Q: What does r²SCAN+rVV10 give for a slab model of the orthorhombic Pca21 Hf₀.₅Zr₀.₅O₂ (011) surface (free-standing, 12 cation layers) (polar axis c, Hf and Zr in alternate planes, with 3 H2O taken up on each face and 1 × (H⁺ taken off on the positive face and H⁺ added on the negative face) per 37 Å² cell) (remark: not checked against measurements)?
A: The average M–(μ_3-OH) bond length at the P+ surface is 2.26 Å and the mean Bader charge of μ_3-OH on the face at the positive end of the polarization is -0.69 e.